Simulation summary

Sn2ZnY (space group P4/nmm) (+3.6% uniaxial strain along [100]) was studied in r2SCAN, where its computed band gap equals 0.0 eV. GaCrCo2O6 (space group R3) was studied in HSE03, where its computed band gap equals 2.5 eV. Within LDA, Al2MnV (space group P4/mmm) is found to have a computed band gap of 0.0 eV. Within v2-sregTM, WTe2 (space group P63mc) is found to have a computed band gap of 0.0 eV. Experimentally, WTe2 (1T') has a band gap of 0.06 eV (monolayer, film, epitaxial, approximate, spin-orbit gap, STS and ARPES). C11H17NO3 (space group P1) (-0.75% uniaxial strain along [001]) was studied in DD-r2SCANH, where its computed band gap equals 7.8 eV. HfIn2Br2I4 (space group C2/m) (-3% biaxial strain in the (100) plane) was studied in HSE12s, where its computed band gap equals 2.6 eV. Within SG4, MoIr2Co (space group Cmcm) (+1.5% biaxial strain in the (001) plane, other dimensions held) is found to have a computed band gap of 0.0 eV. Within SG4, Li7Rh (space group Fm-3m) is found to have a computed band gap of 0.0 eV. Within HSE06, Zn2CdSe2Te (space group P3m1) is found to have a computed band gap of 0.8 eV. Ba2Ca2Zn2AsPBi2 (space group Cm) (at 1.5 GPa) was studied in PBEsol (remark: doubtful: the gap is so narrow that the bands may be crossed or inverted), where its computed band gap equals 0.0 eV. SnAlLaCa (space group Amm2) was studied in r2SCAN+SOC, where its computed band gap equals 0.0 eV. Within SOGGA, Sn4NiPd (space group P4/mmm) is found to have a computed band gap of 0.0 eV. TaAu3Se4 (space group P-42m) was studied in HSE06, where its computed band gap equals 1.0 eV. Within HSE06, GeSiCSn (space group I212121) is found to have a computed band gap of 1.0 eV. Within r2SCAN, AlIn4P4As (space group I-4m2) is found to have a computed band gap of 1.2 eV. Within HSE06, HgCa2C3N6 (space group C2/m) (on the lattice of Cd2HgC3N6) is found to have a computed band gap of 2.9 eV. C6H6BFO2 (space group P21/c) (+2% biaxial strain in the (010) plane) was studied in RS-DDH, where its computed band gap equals 6.6 eV. AlZn2Au8 (space group C2/m) (-3% biaxial strain in the (100) plane, other dimensions held) was studied in HSE06, where its computed band gap equals 0.0 eV. Within HSE06+D3(BJ), C2H6S2 (space group P212121) (+1.5% shear strain between [100] and [010]) (remark: doubtful: the cell isn't fully relaxed) is found to have a computed band gap of 5.4 eV. C16H10ZnN4O2 (space group P-1) (at 1 GPa) was studied in HSE06+D3(BJ) (remark: doubtful: the cell isn't fully relaxed), where its computed band gap equals 3.3 eV. Within TASK, Al2FeCr4O (space group P-3m1) is found to have a computed band gap of 0.0 eV. RuZrSi (space group P-62m) was studied in HISS+SOC, where its computed band gap equals 0.0 eV. When it is measured, the band gap is 0 eV (Fe2P type, a metal, no gap). NiCo3Ti2SiGe3 (space group P1) (+1% uniaxial strain along [100]) was studied in HSE06, where its computed band gap equals 0.0 eV. Within PBEsol, Al6Co5Pt (space group Cmmm) (at 2 GPa) is found to have a computed band gap of 0.0 eV.